DFT results

## Ni4Se3O (No. 121)
r2SCAN+rVV10 results
remark: doubtful: the cell and its end members may not have kept one structure
ΔH_mix relative to NiO (P42/mmc) and NiSe (P42/mmc): 144.2 meV per atom